{"formula": "ordered ScTe0.5S0.5", "sg": "R3m, No. 160", "xc": "r²SCAN", "mean absorption of a small sphere in water from 400 to 700 nm [μm² per μm³]": 19.8}
{"formula": "La3Au2N", "sg": "Cmcm, No. 63", "case": "wavelength: 633, thickness: 10", "xc": "PBEsol", "mean absorption of a small sphere in water from 400 to 700 nm [μm² per μm³]": 24.8, "mean absorption of a small sphere in water from 700 to 1350 nm [μm² per μm³]": 7.2, "mean ε2 of the transitions between bands from 800 to 2500 nm": 33.9}
{"formula": "BiInS2", "sg": "P21/m, No. 11", "xc": "r2SCAN+rVV10", "mean absorption of a small sphere in water from 400 to 700 nm [μm² per μm³]": 7.2}
{"formula": "Cu2GeTeSe2", "sg": "Imm2", "xc": "r²SCAN", "mean absorption of a small sphere in water from 400 to 700 nm [μm² per μm³]": 10.0}
{"formula": "NbCo2B", "sg": "Pnma, No. 62", "xc": "r²SCAN", "mean absorption of a small sphere in water from 400 to 700 nm [μm² per μm³]": 9.9}
{"formula": "CaNi4O6", "sg": "Cmcm, No. 63", "xc": "r²SCAN", "mean absorption of a small sphere in water from 400 to 700 nm [μm² per μm³]": 13.0}
{"formula": "V3Te4", "sg": "C2/m, No. 12", "xc": "r2SCAN+rVV10", "mean absorption of a small sphere in water from 400 to 700 nm [μm² per μm³]": 11.2}
{"formula": "Sn2TeSe", "sg": "Pm", "xc": "r2SCAN+rVV10", "mean absorption of a small sphere in water from 400 to 700 nm [μm² per μm³]": 11.6}
{"formula": "Ca3ZnSi2", "sg": "P21/m", "xc": "r²SCAN", "mean absorption of a small sphere in water from 400 to 700 nm [μm² per μm³]": 13.5}
{"formula": "Cu2ZrTe3", "sg": "C2/m, No. 12", "xc": "r2SCAN+rVV10", "mean absorption of a small sphere in water from 400 to 700 nm [μm² per μm³]": 11.2}
{"formula": "TaNb2VTe8", "sg": "P-3m1, No. 164", "xc": "r²SCAN", "mean absorption of a small sphere in water from 400 to 700 nm [μm² per μm³]": 15.3}
{"formula": "Sc3Co2Ge3", "sg": "Cmcm, No. 63", "case": "wavelength: 633, thickness: 10", "xc": "PBEsol", "mean absorption of a small sphere in water from 400 to 700 nm [μm² per μm³]": 14.8, "mean absorption of a small sphere in water from 700 to 1350 nm [μm² per μm³]": 5.7, "mean ε2 of the transitions between bands from 800 to 2500 nm": 32.2}
{"formula": "Ti2VTe4", "sg": "C2/m", "xc": "r2SCAN+rVV10", "mean absorption of a small sphere in water from 400 to 700 nm [μm² per μm³]": 12.0}
{"formula": "PdAuO2", "sg": "C2/m", "xc": "r²SCAN", "mean absorption of a small sphere in water from 400 to 700 nm [μm² per μm³]": 14.9}
{"formula": "Sb8Te3", "sg": "R-3m, No. 166", "xc": "r2SCAN+rVV10", "mean absorption of a small sphere in water from 400 to 700 nm [μm² per μm³]": 7.2}
{"formula": "BaBi2O5", "sg": "Cmcm, No. 63", "xc": "r²SCAN", "mean absorption of a small sphere in water from 400 to 700 nm [μm² per μm³]": 14.8}